{"formula": "a-InGaO (In:Ga = 1:2)", "case": "Ga atom (bonded to 4 O at 1.83 to 1.86 Å), defect-free, quenched sample 3", "xc": "HSE06 on r2SCAN geometries", "remark": "such values missed their lab check; a learned potential made the glass", "⁷¹Ga quadrupole coupling constant (C_Q) [MHz]": 5.2}
{"formula": "a Ge dangling bond (backed by two Ge and one O) near the interface of GeO2 on Ge(001)", "case": "0.9 Å into the Ge from interface 1, total charge 0, reaction: Ge• + HF → Ge-F + H", "xc": "r²SCAN", "remark": "one path at one site in one model; a route with other bond changes is lower; an end point may not be fully relaxed; more than one step, with one saddle converged; the path dips below its start; the path dips below its end; only H's modes are counted, with one too many at the saddle; not checked against measurements", "change in forward barrier height due to zero-point energy, for hydrogen [eV]": -0.156, "zero-point correction to the forward migration or reaction barrier for ²H [eV]": -0.110, "zero-point contribution to the barrier of the back reaction with hydrogen [eV]": 0.077, "ΔZPE‡_rev (D) [eV]": 0.054, "zero-point energy of the products minus that of the reactants, with hydrogen [eV]": -0.233, "change in reaction energy due to zero-point energy, deuterated [eV]": -0.165}
{"formula": "bare In0.5Ga0.5As (110) substrate", "case": "surface In atom (bonded to 3 As, and to N of the adsorbate; 0.4 Å below the adsorbate-free surface's top heavy atom) beside intact adsorbed SiMe3(NMe2), coverage 0.69 per nm²", "xc": "r2SCAN ΔSCF on r2SCAN+rVV10 geometries", "remark": "its lab check passed, but had no case like this; the alloy is an ordered stand-in", "indium 3d5/2 core-electron binding energy shift (ΔCEBE) from the same level in the substrate [eV]": 0.13, "initial-state component of the In 3d5/2 binding energy shift with respect to the substrate line [eV]": -0.05, "final-state term of ΔE_B(In 3d5/2) relative to the substrate peak [eV]": 0.18}
{"formula": "bare Co(0001)", "case": "Si atom (in ClHSi; bonded to H and Cl, and to 3 Co of the surface) of reacted SiH3Cl (split into ClH2Si (on Co) and H (on Co)), coverage 1.19 per nm²", "xc": "r2SCAN ΔSCF on r2SCAN+rVV10 geometries", "remark": "not checked against measurements; other products may be lower", "vacuum-referenced Si 2p3/2 BE shift (adsorbate-free substrate's work function added) from the gas-phase SiH3Cl value for Si with bonds to 3 H and Cl [eV]": -2.71, "initial-state part of the Si 2p3/2 shift (relative to Si bonded to 3 H and Cl in gaseous SiH3Cl, after adding the adsorbate-free surface's work function) [eV]": 1.01, "final-state (screening) part of the Si 2p3/2 shift (relative to Si bonded to 3 H and Cl in gaseous SiH3Cl, after adding the adsorbate-free surface's work function) [eV]": -3.72}
{"formula": "second transition state in the aqueous cleavage of the Sn-O bond of Sn(OH)3-OSn(OH)2CH3 (a cluster model of a tin-oxo resist) by H2O2 (keeping its O-O bond)", "case": "3 further explicit waters, etchant at 1 mol/L, a path on which the metal first binds the new group; at this point: H transfer", "xc": "B3LYP-D4/C-PCM", "Sn(central)–O(leaving) bond length [angstrom]": 2.160, "unsigned wavenumber of the imaginary mode [1/cm]": 366}
{"formula": "parallel GaSe bilayer along the AbbA BccB → AbbA CaaC sliding path", "case": "under a vertical pressure of 8 GPa, sites lettered from the bottom, anions in capitals", "xc": "rev-vdW-DF2", "remark": "the same calculation in r2SCAN+rVV10 missed its lab check; sensitive to the choice of valence shells", "Frenkel–Kontorova soliton width for a shear wall [nm]": 1.75}
{"formula": "HCl adsorbed on Si-terminated PtSi(011) (axes b < a < c) carrying 10.1 preadsorbed F per nm²", "case": "1.58 nm² cell", "xc": "rev-vdW-DF2", "remark": "the surface itself rearranges; the layer rearranges into a lower form than its reference; an adsorbed state may be short-lived; the layer has a lower arrangement that the search missed; may include a further rebuilding of the surface", "d_Cl–H of the adsorbed species [angstrom]": 1.29}
{"formula": "ZrF4(ads) → ZrF3(ads) + F(ads) on Al-terminated D023-ZrAl3(110)", "xc": "optB88-vdW//rev-vdW-DF2", "remark": "the same calculation in rev-vdW-DF2 missed its lab check", "forward activation barrier from the adsorbed reactant [eV]": 1.09, "transition-state level on the energy profile, with the gas-phase reactant as zero [eV]": -1.18}